Calculated properties

formula; case; functional; new Si-N bond length in the product [Å]
H-terminated Si(100)-(2×1) with one H per dimer atom; reaction Si-H* + Zr(NEtMe)4 → Si-NEtMe* + ZrH(NEtMe)3 (ligand's swap with surface hydrogen), 1.18 nm² supercell; r2SCAN+rVV10; 1.73